First-principles data

formula; case; functional; remark; ΔBE(O 1s) relative to the O mean in the defect-free film [eV]
amorphous Ga-Zn-O with Ga:Zn = 2:1; "O atom (of a hydroxyl; neighbours Ga at 1.85 Å (which has 4 O), Ga at 2.09 Å (5 O); H at 0.987 Å; 0.99 Å from the defect) at interstitial H (charge +1; as a hydroxyl; nearest metals Ga at 2.3 Å, Ga at 2.4 Å, Ga at 2.6 Å, Zn at 2.6 Å and Zn at 3.0 Å)"; HSE06 ΔSCF on r2SCAN geometries; "a learned potential made the glass; without the cell's charged background, about 0.2 eV higher per unit of positive charge"; 0.92